Computed values

- hexagonal InN, silicon atom occupying an indium lattice site (SiIn), 1×10²⁰ cm⁻³ of defects in the +1 charge state, neglecting phonon-carrier scattering: HSE06 (partly with r²SCAN force constants) + T-matrix and Boltzmann transport (remark: the same calculation in r2SCAN missed its lab check on dopants that give free carriers) average defect scattering rate of 0.5 THz phonons from mass contrast alone 0.010 ns⁻¹, average defect scattering rate of 1 THz phonons from mass contrast alone 0.15 ns⁻¹, average defect scattering rate of 1.5 THz phonons from mass contrast alone 0.71 ns⁻¹, average defect scattering rate of 2 THz phonons from mass contrast alone 2.1 ns⁻¹, average defect scattering rate of 3 THz phonons from mass contrast alone 16 ns⁻¹, average defect scattering rate of 4 THz phonons from mass contrast alone 43 ns⁻¹
- cubic AlSb in F-43m, #216, germanium atom occupying an aluminum lattice site (GeAl), defect charge -1, off-center Ge resembling an interstitial next to a vacancy, scattering by free carriers excluded, 1e20 defects per cm³: r²SCAN + T-matrix and Boltzmann transport (remark: this method missed its lab check on dopants that give free carriers) average defect scattering rate of 0.5 THz phonons from mass contrast alone 0.0099 ns⁻¹, average defect scattering rate of 1 THz phonons from mass contrast alone 0.23 ns⁻¹, average defect scattering rate of 1.5 THz phonons from mass contrast alone 3.4 ns⁻¹, average defect scattering rate of 2 THz phonons from mass contrast alone 12 ns⁻¹, average defect scattering rate of 3 THz phonons from mass contrast alone 7.0 ns⁻¹